Computed values

1. FeSi (Pm-3m): DFT (PBEsol) (remark: doubtful) average Fermi velocity 1.666 10⁵ m/s
2. W2N (P63/mmc), +1.6% biaxial strain in the (0001) plane: PET-OMAD-S (machine-learned potential) lowest zone-center optical phonon frequency (negative if imaginary) 92.78 cm-1
3. Al4InTi5 (P4/mmm, no. 123): r2SCAN+rVV10 DOS near EF (about ±0.2 eV) 0.787 states/eV per atom
4. Al3Co4Ge (P4/mmm, no. 123), -3% biaxial strain in the (001) plane: DFT (PBEsol) net spin moment 0.1 μB/atom